First-principles data

## reaction Ru(Me-amd)2(CO)2* → Ru(CH3NC(CH3)NCH2)(Me-amd)(CO)2* + H* on Ru(0001) precovered with 1.9 Me-amd per nm², 1.59 nm² cell, Me-amd: N,N'-dimethylacetamidinate
RPBE//rev-vdW-DF2 results
apparent activation energy relative to the gas-phase reactant: 2.27 eV

## the reaction MoCp2Cl2* → MoCp2Cl* + Cl* on Mo(110) precovered with 3.4 C2H5 per nm², 1.75 nm² cell
r²SCAN+rVV10//rev-vdW-DF2 results
remark: the same calculation in rev-vdW-DF2 missed its lab check on clean surfaces' barriers; any barrier to entering the layer is left out
apparent activation energy relative to the gas-phase reactant: -2.44 eV

## surface reaction N₂H₄(ads) → 2 NH₂(ads) on Rh(111) with CO preadsorbed at a coverage of 9.9 nm⁻², slab area 1.01 × 10⁻¹⁴ cm² per cell
RPBE//rev-vdW-DF2 results
remark: any barrier to entering the layer is left out
apparent activation energy relative to the gas-phase reactant: 0.77 eV